Simulation summary

a mean-field microkinetic model on r2SCAN+rVV10//rev-vdW-DF2 (worse than guessing on published processes) predicts that thermal ALD of iridium films on Ir(111) from IrCl(CO)3, with HCOOH as the second reactant (doses: 10 Pa for 2 s then 100 Pa for 10 s, with 5 s purges) (remark: this model missed its lab check; the model has no sink for the precursor's carbon, so any that stays limits growth; no sign that the precursor is stable) has an upper edge of the ALD window within the scanned range of 50 to 400 °C of 300 °C. r2SCAN ΔSCF on r2SCAN+rVV10 geometries predicts that a C atom (in C9H9O3Ru; bonded to 2 H and C, and to Pt of the surface) of the adsorbed product of the step Ru(dmbd)(CO)3 → C9H9O3Ru* + H* (Ru(dmbd)(CO)3 dissociates at a C-H bond of one of the diene's methyls; dmbd = 2,3-dimethylbutadiene) on bare Pt(111) (coverage 0.94 per nm²) (remark: not checked against measurements; the program warned about the relaxation's electronic state; the product may have lower forms) has a core-level C 1s binding-energy shift (relative to C bonded to 2 H, C and Ru in gaseous Ru(dmbd)(CO)3, after adding the adsorbate-free surface's work function) of -0.43 eV, an initial-state part of the C 1s shift (relative to C bonded to 2 H, C and Ru in gaseous Ru(dmbd)(CO)3, after adding the adsorbate-free surface's work function) of 1.71 eV and a final-state (screening) part of the C 1s shift (relative to C bonded to 2 H, C and Ru in gaseous Ru(dmbd)(CO)3, after adding the adsorbate-free surface's work function) of -2.14 eV. r2SCAN+rVV10 gives bis(cyclopentadienyl)ruthenium adsorbed on amorphous HfO2 with 6.7×10¹⁴ OH/cm² (surface cell area 1.19 nm²) (remark: one patch of a glass that a learned potential made) a difference in cell dipole moment, after minus before adsorption (positive if its positive end points outward) of 0.05 e Å, a ZPE correction to E_ads of 0.03 eV and a harmonic adsorption entropy at 250 °C and 1 bar of -159 J/(mol K). TASK on r2SCAN geometries gives Si-substituted SnO2 (P42/mnm, 3.12% of the Sn sublattice, dopant concentration 8.6×10²⁰ cm⁻³) (neutral dopants on a regular lattice, r2SCAN cell of the dopant-free crystal, SOC off) (remark: not checked against measurements) a root-mean-square matrix element for electron scattering by dopants, multiplied by the cell volume, at wavevector transfer 0.66 Å⁻¹ and 1.28 eV from the band edge of 31 eV Å³. r2SCAN molecular dynamics gives a recoiling N atom in Si2N2O (sinoite structure, axes c < b < a, bonded to 3 Si, 200-atom cell at 0 K, kicked along [0.34 0.45 -1], 51° from pointing at a bonded neighbour, on a line that passes 1.3 Å from the Si atom 1.1 Å ahead, one trajectory after a recoil of 17.2 eV) a t(E_pot,max) of 40.9 fs, a PKA displacement at the potential energy maximum of 2.73 angstrom, a minimum N–N distance reached in the cell of 2.03 angstrom, a minimum N–O distance reached in the cell of 1.44 angstrom, a minimum N–Si distance reached in the cell of 1.45 angstrom and a minimum O–O distance reached in the cell of 2.53 angstrom. transition-state theory on RPBE//r2SCAN+rVV10 predicts that the reaction Si2H6(g) → Si2H5* + H* (dissociative adsorption; Si2H5 goes to the Ge atom and H to the Si atom) at neighbouring atoms of two dimers in one row (bare Si and bare Ge) on clean Si(001)-2×1 (2.36 nm² cell) (remark: r2SCAN+rVV10 missed its lab check on barriers; a state with two lone dangling bonds may have a lower, spin-polarized form) has a log10 of the rate in s⁻¹ per unoccupied site for gas-phase reactant at 1 Torr crossing the barrier at 400 °C of -2.6, a log10 of the rate in s⁻¹ per unoccupied site for gas-phase reactant at 1 Torr crossing the barrier at 600 °C of -1.5, a log10 of the rate in s⁻¹ per unoccupied site for gas-phase reactant at 1 Torr crossing the barrier at 800 °C of -0.8 and a log10 of the rate in s⁻¹ per unoccupied site for gas-phase reactant at 1 Torr crossing the barrier at 1000 °C of -0.3. B3LYP-D4/C-PCM with no outer waters gives aqueous [MnO3(OH)] (tetrahedral, singlet) a length of the O–H bond to the most positive H atom of 0.980 angstrom, a zero-point energy of 61.6 kJ mol⁻¹ and a CN_Mn of 4. DLPNO-CCSD(T)/CBS//B3LYP-D4 plus ωB97M-V/SMD solvation gives the aqueous Si(SiH3)(OH)2-H + OH⁻ reaction (Si-H cleavage, Si cluster model) (with 3 extra explicit water molecules and 1 M etchant, via an associative route) (remark: this method missed its lab check; the change with temperature is unreliable) a log10 of the reaction rate per bond in 1/s from the Eyring equation at 80 °C with 1 M etchant of 5.5. r²SCAN predicts that an In atom (bonded to 6 O; 3.80 Å from the defect) at an O vacancy holding one H (charge +1; as H on metal; the missing O was bonded to 1 In and 2 Ga; nearest metals Ga at 1.8 Å, In at 2.0 Å, Ga at 2.7 Å, Zn at 3.2 Å and In at 3.3 Å) in amorphous In-Ga-Zn oxide (In:Ga:Zn = 2:1:1) (remark: such values missed their lab check, which had only other elements; a learned potential made the glass) has a ¹¹⁵In quadrupole coupling C_Q (eQV_zz/h) of -107 MHz and a ηQ of 0.07. r²SCAN gives co-substituted antipolar Pbca-ZrO2 with Ga at a cation fraction of 6.25% and F at an anion fraction of 3.12% (σ = 0, single SQS configuration, Zr30Ga2O62F2) (remark: not checked against measurements) a minimum pseudocubic lattice parameter of 5.030 angstrom, a middle pseudocubic lattice parameter of 5.095 angstrom and a largest pseudocubic lattice parameter of 5.256 angstrom. r²SCAN gives an O atom (bonded to 1 In and 3 Ga; 2.81 Å from the defect) at an O vacancy (charge 0; the missing O was bonded to 1 In, 1 Ga and 1 Zn; nearest metals Ga at 1.8 Å, In at 2.1 Å, Zn at 2.4 Å, Ga at 2.8 Å and Ga at 3.2 Å) in InGaZnO4 in the amorphous phase (remark: such values missed their lab check; a learned potential made the glass; it may ionize in a larger cell) a ¹⁷O quadrupole coupling constant (C_Q) of 2.84 MHz and a ηQ of 0.29. r²SCAN gives Y-substituted Pbca ZrO2 (antipolar orthorhombic), Y/(all cations) = 6.25%, compensating O vacancy site fraction = 1.56% (polar-phase (001) in-plane lattice, ε∥ = -3%, this phase in its lowest-energy epitaxial orientation, single quasirandom Zr30Y2O63 supercell) (remark: not checked against measurements) a total energy relative to the ferroelectric orthorhombic (Pca2_1) film of -75.0 meV per formula unit. r2SCAN+rVV10 predicts that the removal of one surface atom as WO2(g) on initially bare W(110), after adsorbing 21.2 O per nm² (0.85 nm² cell) (remark: not checked against measurements; a rebuilt layer, which a real surface needn't reach; an upper bound; this coverage is unstable against its neighbours, or a lower structure was missed) has an energy required for removal at the least strongly held site found, any ligands being taken from the surface of 6.16 eV. r2SCAN+rVV10 on r2SCAN geometries predicts that one impact of a neutral 50 eV Ar atom on p(2×2) asymmetric-dimer model of clean Si(100) (incident at 75° from the normal, on a line that passes 0.90 Å from Si at the top and 1.96 Å from Si 0.7 Å below the top, slab at 0 K) (remark: not checked against measurements; one trajectory, not a mean; too near zero to tell its sign) has a lasting change in total energy on going from the undisturbed target and free incident particle to the relaxed target plus any departed particles at rest of -0.01 eV. RPBE + transition-state theory with r2SCAN vibrations predicts that the lutetium silicide LuSi in No. 63 (0.2 at% Lu above stoichiometry) (remark: the same calculation in r2SCAN missed its lab check on diffusion in compounds; a lower path may exist) has an Ea(Df.u., ∥ c, 300 °C) for net transport of whole formula units, non-tracer of 2.05 eV, a log10 of the mass-transport (not tracer) diffusion coefficient of whole formula units in cm²/s at 100 °C along the c axis of -31.9, a log10 of the mass-transport (not tracer) diffusion coefficient of whole formula units in cm²/s at 300 °C along the c axis of -22.1 and a log10 of the mass-transport (not tracer) diffusion coefficient of whole formula units in cm²/s at 400 °C along the c axis of -19.5. PBEsol ΔSCF on r2SCAN geometries predicts that a Mo atom (bonded to 2 O at 2.10 to 2.28 Å, 1 N at 2.11 Å and 4 Mo at 2.77 to 3.27 Å; bonded to the added N; in the electrode's outer plane) at interstitial N (1.3 Å outside the electrode's outer plane) in a stack of amorphous Al2O3 between Mo(110) electrodes with 6.2 more O per nm² (remark: atoms' shifts narrowly missed their lab check; one small model of the interface; the stack has a lower, rebuilt form; includes a wider rearrangement of the stack) has a Mo 3d binding energy shift with respect to the same atom without the defect of 0.44 eV, a Mo 3d binding-energy shift excluding final-state screening, vs. the same atom with no defect of 0.45 eV and a final-state component of the Mo 3d CLS vs. the same atom in the defect-free cell of -0.01 eV.